optB86b-vdW on r²SCAN geometries run on Al3Ru2 (space group I4/mmm), K diffusion via vacancies, on Ru's site, paired with a vacancy of Ru (remark: the same calculation in r2SCAN missed its lab check; may not be converged with the cell's size) finished: diffusion activation energy at constant vacancy concentration = 2.15 eV
r2SCAN meta-GGA run on TiB2 (space group P6/mmm), Ge diffusion via vacancies, on Ti's site, paired with a vacancy of Ti (remark: this method missed its lab check; may not be converged with the cell's size) finished: diffusion activation energy at constant vacancy concentration = 3.99 eV
optB86b-vdW on r²SCAN geometries run on NiSi2 (space group Fm-3m), Pt diffusion via vacancies, on Si's site, paired with a vacancy of Si (remark: the same calculation in r2SCAN missed its lab check; a lower, disordered structure isn't counted; may not be converged with the cell's size; an upper bound) finished: diffusion activation energy at constant vacancy concentration = 1.94 eV
r2SCAN meta-GGA run on Al2Pt (space group Fm-3m), Mg diffusion via vacancies, on Al's site, paired with a vacancy of Al (remark: this method missed its lab check) finished: diffusion activation energy at constant vacancy concentration = 0.92 eV
r2SCAN meta-GGA run on AlRu (space group Pm-3m), K diffusion via vacancies, on Ru's site, paired with a vacancy of Ru (remark: this method missed its lab check; may not be converged with the cell's size; an upper bound) finished: diffusion activation energy at constant vacancy concentration = 1.78 eV
optB86b-vdW on r²SCAN geometries run on Ti2N (space group P42/mnm), Sb migration by the vacancy mechanism, on Ti's site, paired with a vacancy of Ti (remark: the same calculation in r2SCAN missed its lab check; may not be converged with the cell's size) finished: diffusion activation energy at constant vacancy concentration = 0.24 eV
RPBE on r²SCAN geometries run on AuAl2 (space group Fm-3m), Li migration by the vacancy mechanism, on Al's site, paired with a vacancy of Al (remark: the same calculation in r2SCAN missed its lab check) finished: diffusion activation energy at constant vacancy concentration = 0.86 eV